{"compound": "CaLaCuTe3", "space_group": "Cmcm", "method": "r²SCAN+rVV10", "heat of formation [eV/atom]": -1.39}
{"compound": "Pd12Sn3Te", "space_group": "P4/mmm", "method": "r²SCAN", "heat of formation [eV/atom]": -0.41}
{"compound": "CuNbS2", "space_group": "P63/mmc", "method": "r²SCAN", "heat of formation [eV/atom]": -0.92}
{"compound": "Y6Fe2Zn", "space_group": "Immm", "method": "r²SCAN", "heat of formation [eV/atom]": -0.03}
{"compound": "Pd5Pt6Au", "space_group": "Immm", "method": "r²SCAN", "heat of formation [eV/atom]": -0.01}
{"compound": "SrGaO(BO3)", "space_group": "Pccn", "method": "r²SCAN", "heat of formation [eV/atom]": -2.70}
{"compound": "Na2PbNp3S8", "space_group": "R3m", "method": "r²SCAN+rVV10", "heat of formation [eV/atom]": -1.53}
{"compound": "BaLaCuTeSe2", "space_group": "Pnma", "method": "r²SCAN+rVV10", "heat of formation [eV/atom]": -1.74}